Q: What does PBEsol give for HfZrNb2N4 (hafnium zirconium niobium nitride) [P2/m, no. 10] (+1.6% biaxial strain in the (001) plane)?
A: The maximum first-shell bond length around hafnium is 2.220 Å and the strain along the (001) plane normal is -1.467 %.

Q: What does PBE+D3(BJ) give for SnPtSe4 (tin platinum selenide) [P3m1, no. 156]?
A: The mean atomic volume is 23.1 A^3/atom.

Q: What does rVV10 give for NbSeTe [P-6m2, no. 187] (P-6m2 order with 35% unlike pairs)?
A: The calculated E_gap is 0.00 eV.

Q: What does GW (G0W0@LDA) give for InScN2 (indium scandium nitride) [P3m1, no. 156] (on the lattice of InAlN2)?
A: The calculated Eg^dir is 2.893 eV.

Q: What does HSE03 give for a sheet of GeBi2Te4?
A: The calculated E_gap is 0.63 eV.

Task: estimate the r2SCAN result for MnSnBi [Fmmm] (-1.5% biaxial strain in the (010) plane).
Answer: net magnetization 1.12 Bohr magnetons per atom

Q: What does PBEsol give for Lu3GeN3O2 [Fmm2, no. 42]?
A: The formation energy from the elements is -1.91 eV per atom.

Q: What does PBE+D3(BJ) give for In3GaTe4 [P3m1]?
A: The formation energy from the elements is -0.26 eV per atom.

Q: What does PBE give for AgLiNb2O6 (silver lithium niobium oxide) [R3, no. 146]?
A: The formation energy from the elements is -2.23 eV per atom.

Q: What does PBE give for SnGe (tin germanide) [P6_3mc, no. 186]?
A: The lattice parameter along the a axis is 4.381 Å, the cell length c is 7.202 Å, the theoretical density is 5.309 g/cc and the mean distance to the closest neighbouring atom is 2.685 Å.

Q: What does PBEsol give for Sr2GeMnO6 [P-3m1, no. 164] (remark: not the ground state)?
A: The harmonic mean of the directional hole effective masses is 2.814 mₑ, the elastic tensor component C11 is 173.0 GPa, the elastic tensor component C12 is 58.47 GPa, the elastic tensor component C13 is 24.13 GPa, the elastic tensor component C33 is 288.5 GPa and the elastic tensor component C44 is -24.56 GPa.

Task: estimate the MACE-MPA-0 (machine-learned potential) result for CeTiO2S [P4/mmm, no. 123].
Answer: bulk modulus B0 155 GPa

Task: estimate the r2SCAN result for AlW2Mo3 intermetallic [Pm, no. 6] (+2% biaxial strain in the (100) plane, other dimensions held).
Answer: N(E) within ~0.2 eV of EF 0.523 states/eV per atom, strain energy 21.66 meV/atom and mean in-plane normal stress in the tension-positive convention 10.82 GPa

Q: What does HSE06 give for ScB2N3 [C2/m, no. 12] (remark: doubtful: the step to a band edge, which was taken from another method's bands, may not hold here)?
A: The calculated E_gap is 0.00 eV.

Q: What does optB88-vdW give for ZnSn3O4 (zinc tin oxide) [I4mm, no. 107]?
A: The mean atomic volume is 18.4 A^3/atom.

Q: What does PBEsol give for RbAu3Se2 (rubidium gold selenide) [P-3m1, no. 164] (+3.6% biaxial strain in the (0001) plane, other dimensions held)?
A: The conduction-band effective mass is 0.30 mₑ.